GGA-PBEsol gives the trigonal cobalt gallium germanide Co<sub>2</sub>GaGe<sub>2</sub>(0001) surface (space group P-3m1) (14.1 Å film) a density of states N(E) averaged over approximately E<sub>F</sub> ± 0.2 eV of 0.431 states/eV per atom.
GAM gives substitutional Se on the O site (4-fold site) in orthorhombic LaTiO<sub>3</sub> (1 in 24) a density of states N(E) averaged over approximately E<sub>F</sub> ± 0.4 eV of 0.860 states/eV per atom.
mBEEF gives substitutional P on the N site (site 5 of 8) in triclinic zinc nitride ZnN<sub>6</sub> (space group P1) (1 in 24) (remark: doubtful: it includes the strain energy of another functional's geometry) a substitution energy of 0.6 eV.
GGA-PBEsol predicts that hexagonal Co-Pd-Ni compound Co<sub>4</sub>PdNi (space group P-6m2) has a density of states N(E) averaged over approximately E<sub>F</sub> ± 0.4 eV of 0.920 states/eV per atom, a spin polarisation of the electronic states near the Fermi level of -59.01 % and a largest local magnetic moment (spin contribution) of 1.762 Bohr magnetons.